First-principles data

Formula & Symmetry & System & Functional & Electron effective mass m* [m_0] \\
\hline
C4H6N4O3S2 & P-1 & at 3 GPa & N12 & 2.62 \\